Computed values

According to LAK on r²SCAN geometries, a Ga atom (bonded to 4 O at 1.81 to 1.86 Å) in amorphous InGaZnO4 (cooled at 270 K/ps) (defect-free, quenched sample 7) (remark: such values missed their lab check; a learned potential made the glass) has a C_Q (e²qQ/h) of ⁷¹Ga of 11.9 MHz.